DFT results

one-shot HSE06 on r2SCAN+rVV10 orbitals and geometries gives an isolated slab with 5 metal-atom layers built from bulk non-polar Pbcn HfO2 in the (111) orientation (indexed on a 4.9 × 5.7 × 5.2 Å cell, with 2 H2O taken up on each face per 48 Å² cell) (remark: not checked against measurements; sensitive to the arrangement of H; the k-mesh can miss a band edge) an average ionization potential of the two surfaces of 8.34 eV, an electron affinity averaged over both surfaces of 1.88 eV and a calculated electronic band gap (counting any surface states) of 6.45 eV. r2SCAN+rVV10 gives a free-standing ZrO2 slab (parent phase: monoclinic P21/c, orientation: (111), cation layers: 8) (in-plane lattice relaxed, with areas as cut, bare) (remark: not checked against measurements; the k-mesh can miss a band edge) an average ionization potential of the two surfaces of 7.16 eV, an electron affinity averaged over both surfaces of 3.04 eV and a calculated electronic band gap (counting any surface states) of 4.12 eV. r2SCAN+rVV10 gives a free-standing (011) film of 12 cation layers cut from polar orthorhombic (Pca21) Hf0.5Zr0.5O2 (polar axis c, Hf and Zr in alternate planes, with 1 × (F⁻ added on the positive face and O replaced by F on the negative face) per 37 Å² cell) (remark: not checked against measurements; the k-mesh can miss a band edge) an ionisation energy of the positively polarised face of 8.28 eV, an ionization energy of the negative polar surface of 6.09 eV, an electron affinity of the positive polar surface of 4.32 eV, an electron affinity of the negative polar surface of 2.13 eV and a calculated electronic band gap (counting any surface states) of 3.96 eV.